aqueous [Au(C10H13N2O8)(OH)]³⁻, linear, singlet, ligand bound by 1 carboxyl O, protonated at amine N; ligand, in any protonation state: ethylenediaminetetraacetate
functional: ωB97M-V/SMD//B3LYP-D4 with no outer waters
Au–O(carboxy) WBI: 0.33
WBI(Au–OH): 0.44